DFT results

formula & space group & functional & result \\
\hline
lanthanum magnesium hexaluminate & No. 186 & r2SCAN & mean Bader charge (La) 2.20 e; mean Bader charge (Mg) 1.74 e; mean Bader charge (Al) 2.58 e; mean Bader charge (O) -1.70 e \\
Cs3Tl2PuO6 & C2/m & r²SCAN+U & mean Bader charge (Cs) 0.83 e; mean Bader charge (Tl) 0.69 e; mean Bader charge (Pu) 2.70 e; mean Bader charge (O) -1.09 e \\
Ga$_6$NiSr & No. 123 & r2SCAN & mean Bader charge (Sr) 1.33 e; mean Bader charge (Ni) -0.57 e; mean Bader charge (Ga) -0.13 e \\
C$_{11}$H$_{10}$Cl$_2$N$_2$O$_9$ & No. 18 & r²SCAN+rVV10 & mean Bader charge (C) 0.30 e; mean Bader charge (H) 0.23 e; mean Bader charge (O) -1.06 e; mean Bader charge (N) -1.34 e; mean Bader charge (Cl) 3.30 e \\